Computed values

compound  symmetry  case  theory  result
Heusler Co2FeGe  -  arsenic replacing cobalt, 1/16 substitution  DFT-PBEsol  ΔE_sub 2.5 eV
NiFe8Y2La  R3m, #160  -  DFT-r2SCAN  volume 16 Å^3/atom